At the rev-vdW-DF2 level, SiSiSi adsorbed on Ru(0001) (remark: an adsorbate's atoms are at most weakly bonded to each other; some starts fell apart, so it may be short-lived) shows a d_min(Si–Ru), adsorbate Si to surface Ru of 2.39 angstrom and a d_max(Si-Si) within the adsorbate of 2.73 angstrom.
At the rev-vdW-DF2 level, SiOH adsorption on Ru/Si-terminated CsCl-type RuSi(110) shows a d_min(Si–Ru), adsorbate Si to surface Ru of 2.29 angstrom, a minimum Si(ads)-Si(surf) bond distance of 2.79 angstrom, an intra-adsorbate O–H bond length of 0.97 angstrom and an intra-adsorbate O–Si bond length of 1.64 angstrom.